Simulation summary

When a C atom (in C12H34N4Zr; bonded to 3 H and C; 5.1 Å above the adsorbate-free surface's top heavy atom) of reacted Zr(NEtMe)4 (turned into C12H34N4Zr (with H2 from the slab, on O)) on amorphous SiO2 with 4.1 OH groups/nm² (adsorbed at an areal density of 0.69/nm²) is calculated with HSE06 ΔSCF on r2SCAN+rVV10 geometries (remark: not checked against measurements; one small patch, and a learned potential made the glass; the surface is metastable, as it has a lower form; other products may be lower), the core-level C 1s binding-energy shift (relative to C bonded to 3 H and C in gaseous Zr(NEtMe)4) is 1.32 eV.